{"formula": "Sc2YLa", "sg": "Fm-3m, no. 225", "xc": "r²SCAN", "formation energy from the elements [eV per atom]": 0.1}
{"formula": "HfLa3", "sg": "I4/mmm, no. 139", "xc": "r²SCAN", "real part ε1 of the complex permittivity for 633 nm light": -15, "dielectric loss factor ε″ at 633 nm wavelength": 26}
{"formula": "MgFeGa", "sg": "P4/nmm", "xc": "r²SCAN", "real part ε1 of the complex permittivity for 633 nm light": -4.7, "dielectric loss factor ε″ at 633 nm wavelength": 16}
{"formula": "K3Rb4F8", "sg": "C2/m, no. 12", "xc": "r²SCAN", "V/N [Å³/atom]": 23}